| crystal | symmetry | system | functional | remark | result |
|---|---|---|---|---|---|
| TiMoSiC3 | P3m1 | - | r²SCAN | - | density of states within about 0.4 eV of the Fermi level 0.222 states/eV per atom |
| W2MoN3 | P-6m2 | neutral point defect N_i, 24-atom cell | GGA-PBEsol | - | density of states within about 0.4 eV of the Fermi level 0.401 states/eV per atom |
| CaMg2Hf9N3 | P-3m1 | - | LAK | - | density of states within about 0.4 eV of the Fermi level 0.564 states/eV per atom |
| V6AlGe | Pm-3 | - | GGA-PBEsol | - | density of states within about 0.4 eV of the Fermi level 1.372 states/eV per atom; spin polarisation near the Fermi level -3.83 %; largest spin moment on one atom 0.100 μB |
| V4GaC3 | P6_3/mmc | point defect B_C (site 1 of 2), 16.7% B | r²SCAN | - | density of states within about 0.4 eV of the Fermi level 0.406 states/eV per atom |
| La3Te4 | I-43d | Br substituting for Te, 1 in 16 | optPBE-vdW | - | density of states within about 0.4 eV of the Fermi level 0.882 states/eV per atom |
| Y2Pt3AgGe4 | P-4m2 | neutral point defect V_Pt (4-fold site), 30-atom cell | rMS-RPBEl | - | density of states within about 0.4 eV of the Fermi level 0.399 states/eV per atom |
| niobium(III) nitride | P-62m | neutral point defect V_Nb (3-fold site), 36-atom cell | mBEEF | - | density of states within about 0.4 eV of the Fermi level 0.222 states/eV per atom |
| Mn5FeGe3 | P6_3/mcm | neutral point defect V_Ge, 36-atom cell | SCAN+rVV10 | - | density of states within about 0.4 eV of the Fermi level 0.615 states/eV per atom; spin polarisation near the Fermi level -39.19 %; net spin moment of the cell 79.13 μB; largest spin moment on one atom 3.644 μB |
| CaNi2RuO6 | R3 | neutral point defect V_Ni (site 2 of 2), 40-atom cell | optB88-vdW+U | doubtful | density of states within about 0.4 eV of the Fermi level 0.621 states/eV per atom; spin polarisation near the Fermi level -9.78 %; net spin moment of the cell 6.823 μB; largest spin moment on one atom 1.620 μB |
| Nb2MoVS8 | Imm2 | Bi substituting for S (site 1 of 4), 1 in 16 | r2SCAN+D3(BJ)-ATM | - | density of states within about 0.4 eV of the Fermi level 0.598 states/eV per atom |
| Co2CuSi2 | P4/mbm | - | HSE | - | density of states within about 0.4 eV of the Fermi level 0.211 states/eV per atom |
| PuPt5 | F-43m | point defect Au_Pt (6-fold site), 1 in 20 | HSE | not the ground state | density of states within about 0.4 eV of the Fermi level 0.601 states/eV per atom; spin polarisation near the Fermi level 15.28 %; largest spin moment on one atom 4.697 μB |
| Y4PtAl3 | Pmm2 | neutral point defect Al_Pt, 32-atom cell | GGA-PBEsol | - | density of states within about 0.4 eV of the Fermi level 0.879 states/eV per atom |
| V5Ga3 | I-4m2 | neutral point defect Vac_Ga (next to 2 Ga and 10 V), 32-atom cell | HSE | - | density of states within about 0.4 eV of the Fermi level 0.482 states/eV per atom |
| rhombohedral LaNiO3 | - | point defect Rh_Ni, 25% Rh | r²SCAN | doubtful | density of states within about 0.4 eV of the Fermi level 0.308 states/eV per atom; spin polarisation near the Fermi level 56.81 %; net spin moment of the cell 3 μB |
| AuIn2 | Fm-3m | - | r2SCAN+D3(BJ)-ATM | doubtful | density of states within about 0.4 eV of the Fermi level 0.295 states/eV per atom |
| Ti5B6 | Cmmm | - | r²SCAN | doubtful: the average over energy may be far from the value at the Fermi level itself, and can even change the other way | density of states within about 0.4 eV of the Fermi level 0.431 states/eV per atom |
| A15 V3Ge | Pm-3n | point defect Re_V, 1 in 24 | GGA-PBEsol | - | density of states within about 0.4 eV of the Fermi level 1.180 states/eV per atom |
| Na2MoCl4F2 | C2/m | - | GGA-PBEsol | - | density of states within about 0.4 eV of the Fermi level 0.350 states/eV per atom; spin polarisation near the Fermi level 99.39 %; largest spin moment on one atom 1.596 μB |
| alpha-TiAu | - | point defect Ag_Au, 25% Ag | r²SCAN | - | density of states within about 0.4 eV of the Fermi level 0.541 states/eV per atom |
| Cu2HgSnSTe3 | Cm | In substituting for Hg, 1 in 4 | GGA-PBEsol | - | density of states within about 0.4 eV of the Fermi level 0.216 states/eV per atom |
| ScFeCo2C | P4/mmm | - | HISS | - | density of states within about 0.4 eV of the Fermi level 0.152 states/eV per atom; spin polarisation near the Fermi level -8.32 %; largest spin moment on one atom 2.565 μB |
| In7Sn2 | P-31m | Pb substituting for Sn, 1 in 6 | GGA-PBEsol | - | density of states within about 0.4 eV of the Fermi level 0.471 states/eV per atom |